When a ScAcTeO6(11-20) slab (space group P312, no. 149) (t_film = 8.0 Å) is calculated with HSE06, the ionization potential is 7.6 eV.